Formula; System; Method; Remark; Common logarithm of k_des in s⁻¹ for the molecularly adsorbed species leaving intact at 150 °C; Common logarithm of k_des in s⁻¹ for the molecularly adsorbed species leaving intact at 250 °C
SiOCH, modeled as methylated amorphous SiO2 with 2.8 Si-CH3 and 1.4 OH per nm²; "pentakis(dimethylamido)tantalum adsorbed on a full inhibitor layer of (dimethylamino)trimethylsilane (bound by SiMe3(NMe2) + H* → SiC3H9* + C2H7N; 0.7 per nm²), cell footprint 1.45 nm²"; transition-state theory on HSE06-D3(BJ)//r2SCAN+rVV10; "not checked against measurements; one patch of a glass that a learned potential made; the slab may have a lower form; with estimated vibrations"; 10.2; 12.0